DFT results

Calculations on a Zn atom (bonded to 4 O; 2.84 Å from the defect) at interstitial H (charge -1; as a hydroxyl; nearest metals Zn at 2.3 Å, Zn at 2.5 Å, Zn at 2.5 Å, Zn at 2.5 Å and In at 2.8 Å) in amorphous In-Zn mixed oxide with a molar In-to-Zn ratio of 1:5 with LAK on r2SCAN geometries (remark: such values missed their lab check; a learned potential made the glass; it may ionize in a larger cell; metals trap two of the electrons, and in HSE06 such forms are almost never as stable as charge +1; includes a lasting rearrangement of the glass) yield a C_Q (e²qQ/h) of ⁶⁷Zn of 24.9 MHz.
Calculations on a Zn atom (bonded to 4 O; 3.44 Å from the defect) at an O vacancy holding one H (charge -1; as H on metal; the missing O was bonded to 3 Ga; nearest metals Ga at 1.5 Å, Ga at 2.0 Å, Zn at 2.7 Å, Ga at 2.8 Å and Zn at 3.4 Å) in amorphous Ga-Zn mixed oxide with a molar Ga-to-Zn ratio of 2:1 with r²SCAN (remark: such values missed their lab check; a learned potential made the glass; metals trap two of the electrons) yield a C_Q (e²qQ/h) of ⁶⁷Zn of -28.9 MHz and a quadrupolar asymmetry of 0.80.
With r²SCAN, we obtain for a Zn atom (bonded to 4 O; 2.74 Å from the defect) at interstitial H (charge -1; as H on metal; nearest metals In at 1.8 Å, Ga at 2.2 Å, Zn at 2.6 Å, Zn at 2.7 Å and Ga at 2.9 Å) in amorphous In-Ga-Zn-O (In:Ga:Zn = 5:1:6) (remark: such values missed their lab check; a learned potential made the glass; usually not the lowest form at this charge) a C_Q (e²qQ/h) of ⁶⁷Zn of -24.9 MHz and a quadrupolar asymmetry of 0.39.
With HSE06 on r2SCAN geometries, we obtain for a Zn atom (bonded to 5 O at 2.00 to 2.48 Å) in amorphous In-Ga-Zn-O (In:Ga:Zn = 5:1:3) (undefected host, quenched structure no. 6) (remark: such values missed their lab check; a learned potential made the glass) a C_Q (e²qQ/h) of ⁶⁷Zn of 9.8 MHz.
With HSE06 on r2SCAN geometries, we obtain for a Zn atom (bonded to 3 O and 1 H; to 4 O without the defect; 1.69 Å from the defect) at an O vacancy holding one H (charge -1; as H on metal; the missing O was bonded to 4 Zn; nearest metals Zn at 1.8 Å, Zn at 1.8 Å, Zn at 2.0 Å, Zn at 2.1 Å and Zn at 2.9 Å) in amorphous In-Zn mixed oxide with a molar In-to-Zn ratio of 1:2 (remark: such values missed their lab check; a learned potential made the glass; it may ionize in a larger cell; metals trap two of the electrons, and in HSE06 such forms are almost never as stable as charge +1) a C_Q (e²qQ/h) of ⁶⁷Zn of -15.9 MHz.
With r²SCAN, we obtain for a Zn atom (bonded to 4 O at 1.95 to 2.02 Å) in amorphous In-Ga-Zn oxide (In:Ga:Zn = 2:1:3) (defect-free, quenched sample 5) (remark: such values missed their lab check; a learned potential made the glass) a C_Q (e²qQ/h) of ⁶⁷Zn of 19.5 MHz and a quadrupolar asymmetry of 0.67.
Calculations on a Zn atom (bonded to 3 O; to 4 O without the defect; 1.80 Å from the defect) at an O vacancy (charge +2; the missing O was bonded to 1 Ga and 2 Zn; nearest metals Zn at 1.8 Å, Zn at 1.8 Å, Ga at 2.9 Å, Zn at 3.1 Å and Zn at 3.5 Å) in amorphous Ga-Zn mixed oxide with a molar Ga-to-Zn ratio of 1:5 with HSE06 on r2SCAN geometries (remark: such values missed their lab check; a learned potential made the glass) yield a C_Q (e²qQ/h) of ⁶⁷Zn of 49.8 MHz.
Calculations on a Zn atom (bonded to 4 O; 3.40 Å from the defect) at interstitial H (charge +1; as a hydroxyl; nearest metals Zn at 2.3 Å, Ga at 2.5 Å, Ga at 2.6 Å, Zn at 2.7 Å and Ga at 3.1 Å) in amorphous In-Ga-Zn-O (In:Ga:Zn = 1:3:6) with HSE06 on r2SCAN geometries (remark: such values missed their lab check; a learned potential made the glass) yield a C_Q (e²qQ/h) of ⁶⁷Zn of 19.3 MHz.
Calculations on a Zn atom (bonded to 4 O; 3.32 Å from the defect) at interstitial H (charge +1; as a hydroxyl; nearest metals In at 2.6 Å, In at 2.6 Å, In at 2.8 Å, Zn at 2.9 Å and Zn at 3.1 Å) in amorphous In-Zn mixed oxide with a molar In-to-Zn ratio of 1:1 with LAK on r2SCAN geometries (remark: such values missed their lab check; a learned potential made the glass; the sign means little, as η is near 1) yield a C_Q (e²qQ/h) of ⁶⁷Zn of 15.1 MHz.
With HSE06 on r2SCAN geometries, we obtain for a Zn atom (bonded to 4 O at 1.94 to 2.10 Å) (the lower in coupling of 2 such) in amorphous In-Zn mixed oxide with a molar In-to-Zn ratio of 1:3 (undefected host, quenched structure no. 5) (remark: such values missed their lab check; a learned potential made the glass; the sign means little, as η is near 1) a C_Q (e²qQ/h) of ⁶⁷Zn of -21.5 MHz.
With HSE06 on r2SCAN geometries, we obtain for a Zn atom (bonded to 5 O; 3.81 Å from the defect) at an O vacancy (charge +2; the missing O was bonded to 4 In; nearest metals In at 2.1 Å, In at 2.3 Å, In at 2.5 Å, In at 2.6 Å and In at 3.3 Å) in amorphous In-Zn mixed oxide with a molar In-to-Zn ratio of 2:1 (remark: such values missed their lab check; a learned potential made the glass; the sign means little, as η is near 1) a C_Q (e²qQ/h) of ⁶⁷Zn of -18.6 MHz.
With r²SCAN, we obtain for a Zn atom (bonded to 5 O at 1.98 to 2.23 Å) in amorphous Ga-Zn mixed oxide with a molar Ga-to-Zn ratio of 1:1 (undefected host, quenched structure no. 3) (remark: such values missed their lab check; a learned potential made the glass; the sign means little, as η is near 1) a C_Q (e²qQ/h) of ⁶⁷Zn of -9.5 MHz and a quadrupolar asymmetry of 0.92.